Simulation summary

Ga2PtRh3 (P2/m), biaxial ε_∥ = +2%, (001) plane by PBEsol (remark: without LO-TO splitting) → highest phonon wavenumber at q = 0 (without LO–TO splitting) 246 cm-1
BeHg3SeTe3 (Pmm2) by SOGGA (remark: without LO-TO splitting) → highest phonon wavenumber at q = 0 (without LO–TO splitting) 458 cm-1
WBaS4 (I41/a) by PET-MAD-S 1.6 (machine-learned potential) (remark: without LO-TO splitting) → highest phonon wavenumber at q = 0 (without LO–TO splitting) 483 cm-1
In5Al2As4P3 (R3m), +6.75% shear strain between [1-100] and [0001] by PBEsol (remark: without LO-TO splitting) → highest phonon wavenumber at q = 0 (without LO–TO splitting) 425 cm-1
CaHfF6 (C2/m) by r²SCAN (remark: without LO-TO splitting) → highest phonon wavenumber at q = 0 (without LO–TO splitting) 641 cm-1
NaLuTe2 (R-3m) by PET-OMAD-S+D3(BJ) (machine-learned potential) (remark: without LO-TO splitting) → highest phonon wavenumber at q = 0 (without LO–TO splitting) 172 cm-1
B7N2P4As (R3m) by r²SCAN (remark: without LO-TO splitting) → highest phonon wavenumber at q = 0 (without LO–TO splitting) 1005 cm-1
CoMo (P4/mmm), using the MoIr cell parameters by optB88-vdW (remark: without LO-TO splitting) → highest phonon wavenumber at q = 0 (without LO–TO splitting) 114 cm-1